Simulation summary

r²SCAN+U+rVV10 gives triclinic Co3O5Te [P-1] a largest atomic moment of 2.61 μB and a lead of parallel spins over the best other order of -39 meV per magnetic atom.